Simulation summary

With optB88-vdW//rev-vdW-DF2, we obtain for the reaction Mo(CO)₃* → Mo(CO)₂* + CO* on Mo/Si-terminated tetragonal MoSi₂(110) (remark: the same calculation in rev-vdW-DF2 missed its lab check; no saddle, and the path may rise further) an E_max(proposed path) − E(adsorbed reactant) of 0.56 eV. With RPBE//rev-vdW-DF2, we obtain for MoO₂I* → MoO₂* + I* on the Si-terminated Mo₅Si₃(110) surface (remark: an earlier saddle may be higher; no saddle, and the path may rise further) an E_max(proposed path) − E(adsorbed reactant) of 0.08 eV. Calculations on AlH₃(N(CH₃)₃)* dissociation to AlH₃* and N(CH₃)₃* on a molybdenum (110) surface precovered with 5.3 I nm⁻² (A = 1.12 nm²) with r²SCAN+rVV10//rev-vdW-DF2 (remark: the same calculation in rev-vdW-DF2 missed its lab check on clean surfaces' barriers; it may split as it lands; the layer rearranges into a higher form than its reference, and a lower one may exist; no saddle, and the path may rise further) yield an E_max(proposed path) − E(adsorbed reactant) of 1.78 eV. With rev-vdW-DF2, we obtain for the reaction H2O2* → 2 OH* on Ir(111) precovered with 1.9 (MeCp) per nm² (1.61 nm² cell) (remark: this method missed its lab check on clean surfaces' barriers; no saddle was found on the path) an E_max(proposed path) − E(adsorbed reactant) of 0.00 eV and a maximum energy along the proposed path relative to the separately adsorbed products of 2.52 eV. Calculations on the reaction Ti(CH3)2Cp2* → Ti(CH3)Cp2* + CH3* on Si-terminated C54-TiSi2(111) precovered with 5.5 I per nm² (1.82 nm² cell) with RPBE//rev-vdW-DF2 (remark: the surface itself rearranges; no saddle, and the path may rise further; the reactant is unbound in this method, so this means little) yield an E_max(proposed path) − E(adsorbed reactant) of 0.65 eV. Calculations on the reaction Al(N(CH3)2)(EtCp)* → Al(N(CH3)2)* + (EtCp)* on Al-terminated NiAl(100) with optB88-vdW//rev-vdW-DF2 (remark: the same calculation in rev-vdW-DF2 missed its lab check; an adsorbate's ring lies on the surface, and has nearly left its metal; the barrier may be far too high, as the top wasn't joined to the reactant; no saddle, as the path falls straight to the products) yield an E_max(proposed path) − E(adsorbed reactant) of 0.84 eV. With RPBE//rev-vdW-DF2, we obtain for the reaction Co(Me-amd)2* → Co(Me-amd)* + Me-amd* on Co/Si-terminated CoSi(100) precovered with 6.4 Cl per nm² (1.56 nm² cell, Me-amd: N,N'-dimethylacetamidinate) (remark: the barrier may be far too high, as the path may not begin at the reactant's lowest pose; no saddle, and the path may rise further; DFT didn't follow the whole path; the reactant is unbound in this method, so this means little) an E_max(proposed path) − E(adsorbed reactant) of 0.75 eV.